Calculated properties

Q: What does DFT-r2SCAN give for Rb3H6TeO6Cl3 (#167)?
A: The mean Bader basin volume (Rb) is 28.5 Å³, the mean Bader basin volume (H) is 1.9 Å³, the mean Bader basin volume (Te) is 8.5 Å³, the mean Bader basin volume (Cl) is 36.7 Å³ and the mean Bader basin volume (O) is 17.5 Å³.